We ran r2SCAN on the (310) surface of Ta8Mn (space group I4/mmm) (no spin) and found that its E_surf is 2.80 J m-2.
We ran r2SCAN on the (11-21) surface of Sc6CoSb2 (space group P-62m) and found that its E_surf is 1.19 J m-2.
We ran r²SCAN+rVV10 on the (311̄) facet of ordered Sr₀.₇₅Ca₀.₂₅TiO₃ (space group C2, #5) and found that its E_surf is 1.45 J m-2.
When the (312) facet of PaSc₃Os₄ (space group P4/mmm, #123) is calculated with r2SCAN, the E_surf is 2.21 J m-2.